RaUO4 [No. 57] was studied in DFT (r2SCAN), where its mean Ra Bader volume equals 27.0 Å³, its mean U Bader volume equals 14.5 Å³ and its mean O Bader volume equals 15.0 Å³.